* Hg2Al5In3Sb8Te2 [Pm]: SCAN (remark: doubtful: it includes the strain energy of another functional's geometry) mixing enthalpy with respect to R3m HgIn4Sb4Te and R3m HgAl4Sb4Te 5.487 meV/atom
* monoclinic ordered HgAl0.5In3.5Sb4Te [Pm, monoclinic]: DFT-HSE06 (remark: doubtful: it includes the strain energy of another functional's geometry) mixing enthalpy with respect to R3m HgIn4Sb4Te and R3m HgAl4Sb4Te 4.264 meV/atom